Calculated properties

Compound & Space group & System & Method & Density of states within about 0.2 eV of the Fermi level [states/eV per atom] \\
\hline
TiTe3Se & Ama2 & constrained to the HfTe3Se lattice & mTASK & 0.110 \\